Simulation summary

At the rev-vdW-DF2//r²SCAN+rVV10 level, the reaction C6H17N2Si* → CH2* + C5H15N2Si* at a full inhibitor layer of bis(dimethylamino)dimethylsilane (bound by SiMe2(NMe2)2 → SiC6H17N2* + ½ H2; 2.0 per nm²) on pristine Mo(110) (surface cell area 1.54 nm²) (remark: r2SCAN+rVV10 missed its lab check on layers' densities and losses) shows an energy barrier to reaction of 0.20 eV.

At the r²SCAN+rVV10 level, the reaction MoOCl4 → MoOCl4(Cl)* (in which the surface's Si-Cl bond parts, with what it took from the surface in brackets) on (101) surface of α-cristobalite SiO$_2$ with an areal chlorine density of 4.9 nm⁻² (surface cell area 1.63 nm²) (remark: this method missed its lab check on barriers) shows an activation barrier relative to the adsorbed state of 1.41 eV and a transition-state energy referenced to the reactants at infinite separation of 0.92 eV.

At the r²SCAN+rVV10 level, the reaction Mo(cht)(CO)3 → Mo(cht)(CO)2* + CO* (Mo(cht)(CO)3 = tricarbonyl(cycloheptatriene)molybdenum) on bare cubic TaN(100), distorted (1.54 nm² cell) (remark: this method missed its lab check on barriers; a structure isn't fully relaxed; its electronic state is in doubt; the adsorbed molecule has a nearly broken bond; the ideal slab's distortion is peculiar to this cell) shows an activation barrier relative to the adsorbed state of 1.68 eV.

At the optB88-vdW//r²SCAN+rVV10 level, the reaction Ru(acac)2(CO)2 → Ru(acac)(CO)2* + acac* (Ru(acac)2(CO)2 = bis(acetylacetonato)dicarbonylruthenium) on bare Pt(111) (1.67 nm² cell) (remark: r2SCAN+rVV10 missed its lab check on barriers; a higher saddle may lie on the way; its electronic state is in doubt; the adsorbed molecule has a nearly broken bond; the saddle may be that of another motion) shows an activation barrier relative to the adsorbed state of 1.02 eV.

At the r²SCAN+rVV10 level, the reaction Ru(tmm)(CO)3 → Ru(tmm)(CO)2* + CO (Ru(tmm)(CO)3 = tricarbonyl(trimethylenemethane)ruthenium) on Si$_{0.5}$Ge$_{0.5}$(100) with Si–Ge dimers each carrying OH on the Si and H on the Ge, the OH alternating sides along the row (surface cell area 1.22 nm²) (remark: this method missed its lab check on barriers; one random arrangement of the alloy) shows an activation barrier relative to the adsorbed state of 1.69 eV and a transition-state energy referenced to the reactants at infinite separation of 1.06 eV.

At the r²SCAN+rVV10 level, the reaction O-H* + Ru(cymene)(chd) → O-Ru(chd)(cymene·H)* (Ru(cymene)(chd) = (1,3-cyclohexadiene)(p-cymene)ruthenium) on amorphous Ta$_2$O$_5$ with 4.7 OH/nm² (surface cell area 1.27 nm²) (remark: this method missed its lab check on barriers; a lower path may exist; one patch of a glass that a learned potential made; the slab has a lower form) shows an activation barrier relative to the adsorbed state of 1.59 eV and a transition-state energy referenced to the reactants at infinite separation of 0.09 eV.

At the rev-vdW-DF2//r²SCAN+rVV10 level, the reaction Mo(CO)6 → Mo(CO)5* + CO* at a full inhibitor layer of ethanethiol (bound by EtSH → C2H5S* + ½ H2; 5.0 per nm²) on clean (100) surface of TiN (surface cell area 1.78 nm²) (remark: not checked against measurements; its electronic state is in doubt) shows an activation barrier relative to the adsorbed state of 2.34 eV.

At the rev-vdW-DF2//r²SCAN+rVV10 level, the reaction C3H7O* → C3H6 + OH* at a full inhibitor layer of isopropanol (bound by iPrOH → C3H7O* + ½ H2; 4.0 per nm²) on bare W(110) (1.48 nm² cell) (remark: r2SCAN+rVV10 missed its lab check on layers' densities and losses) shows an energy barrier to reaction of 0.95 eV, a largest step barrier relative to a minimum on the path of 0.84 eV, a reaction energy excluding product desorption of 0.38 eV, an energy change of reaction, with the gaseous product released from the surface of 0.79 eV and a byproduct desorption energy, E$_{des}$ of 0.41 eV.

At the r²SCAN+rVV10 level, the reaction Co(iPr-amd)2 → Co(iPr-amd)* + iPr-amd* (Co(iPr-amd)2 = bis(N,N'-diisopropylacetamidinato)cobalt) on pristine Ru(0001) (surface cell area 1.57 nm²) (remark: this method missed its lab check on barriers; a higher saddle may lie on the way; crowded by its periodic images; the adsorbed molecule has a nearly broken bond) shows an activation barrier relative to the adsorbed state of 0.50 eV.

According to optB88-vdW//r²SCAN+rVV10, the reaction Ru(C5H5)Et(CO)2* + H2 → RuHEt(CO)2* + CpH on amorphous Si3N4 with 4.3 NH2 and 4.3 NH per nm², carrying the product of RuCpEt(CO)2 → RuC9H10O2* (with new covalent bonds) (surface cell area 1.16 nm²) (remark: not checked against measurements; its edge-sharing tetrahedra may be unusually reactive; one patch of a glass that a learned potential made; the reference surface relaxed to a lower form; the slab has a lower form) has an activation barrier relative to the adsorbed state of 1.78 eV, a transition-state energy referenced to the reactants at infinite separation of 1.66 eV, a reaction energy with the products still adsorbed, referenced to the separated reactants of 1.11 eV, a reaction energy between isolated reactants and isolated products of 1.95 eV and a byproduct desorption energy, E$_{des}$ of 0.84 eV.

At the r²SCAN+rVV10 level, the reaction Ru(chd)(CO)2* + H2 → Ru(chd)(CO)(H2)* + CO on hydroxylated monoclinic ZrO2(-111), with 4.5 bridging OH per nm², carrying the product of Ru(chd)(CO)3 → Ru(chd)(CO)2* + CO (surface cell area 1.33 nm²) (remark: not checked against measurements) shows an activation barrier relative to the adsorbed state of 1.41 eV, a transition-state energy referenced to the reactants at infinite separation of 1.30 eV, a reaction energy with the products still adsorbed, referenced to the separated reactants of 1.01 eV, a reaction energy between isolated reactants and isolated products of 1.39 eV and a byproduct desorption energy, E$_{des}$ of 0.37 eV.

According to RPBE//r²SCAN+rVV10, the reaction C6H9* + H2 → hexyne + H* at a full inhibitor layer of 3-hexyne (bound by hexyne → C6H9* + H*; 2.6 per nm²) on bare C54-TiSi2(001) (1.57 nm² cell) (remark: r2SCAN+rVV10 missed its lab check on layers' densities and losses; the slab has a lower form) has an activation barrier relative to the adsorbed state of 0.53 eV, a transition-state energy referenced to the reactants at infinite separation of 0.72 eV and a largest step barrier relative to a minimum on the path of 0.63 eV.